DFT results

Crystal & Space group & Functional & Heat of formation [eV atom⁻¹] \\
\hline
K1 Pt2 Se3 & R-3m & r²SCAN+rVV10 & -0.72 \\